First-principles data

| Formula | Symmetry | System | Theory | Remark | Result |
|---|---|---|---|---|---|
| Ni3C | R-3c | - | rev-vdW-DF2 | - | shortest C-Ni interatomic distance 1.878 Å; closest Ni–Ni separation 2.593 Å |
| asymmetric 52.2° Σ75 (3 -4 0)/(2 -11 10) grain boundary of CsCl-type NiAl with interstitial carbon | - | site at rank 2 of 108 in descending stability according to a machine-learned interatomic potential, solute atoms per area 0.81 nm⁻² | r2SCAN meta-GGA | may depend on the cell's size | d_min(C-Ni) 1.96 Å; V_Voronoi(C solute) 8.7 Å3 |
| Ni3Al (trinickel aluminide) | Pm-3m, No. 221 | one C atom captured by the Ni monovacancy, nearest neighbors of C: 5 Ni | r2SCAN meta-GGA | run without spin, though r2SCAN would give the crystal moments | shortest C-Ni interatomic distance 1.82 Å; d(C–V_Ni) with the vacancy at the nearest ideal Ni site 1.67 Å |